DFT results

| Crystal | Space group | System | Theory | Result |
|---|---|---|---|---|
| CsLaHfZrO6 | Cm | (1,1) superlattice | MACE-MPA-0+D3(BJ) (machine-learned potential) | highest Γ-point phonon frequency of the simulation cell 742.9 cm^-1 |
| Bi2Se2Te | - | sheet | vdW-DF-cx | formation energy from the elements -0.25 eV/atom |
| AlGaP2 | P-4m2 | 3 + 3 superlattice | DFT-PBEsol | ρ 3.247 g/cm3; mean NN distance 2.361 Å; lattice parameter along the a axis 3.859 Å; c-axis length 16.34 Å; average bond length from Al to its 4 closest atoms 2.365 Å; average bond length from Ga to its 4 closest atoms 2.358 Å |
| CoNiSi4 | P4/mmm | (1,1) superlattice | DFT (LDA) | calculated energy gap 0.00 eV |